CaIrGaAl [Cmc21, no. 36] by r2SCAN => magnitude of e²qQ/h at the Ir site 291 MHz, highest ν_NQR(Ir) 146 MHz
BaAu2Al2 [C2/c, no. 15] by r2SCAN => magnitude of e²qQ/h at the Au site 469 MHz, highest ν_NQR(Au) 244 MHz
Ba3Sr2InAl5 [P-6m2, no. 187] by r2SCAN => magnitude of e²qQ/h at the In site 97.1 MHz, highest ν_NQR(In) 16.2 MHz
MgHfPt4Zn2 [P4/mmm, no. 123] by r2SCAN => magnitude of e²qQ/h at the Hf site 260 MHz, highest ν_NQR(Hf) 55.8 MHz, EFG tensor eigenvalue V_zz for Pt -15.2 ×10²¹ V/m², asymmetry parameter of the electric field gradient at Pt 0.47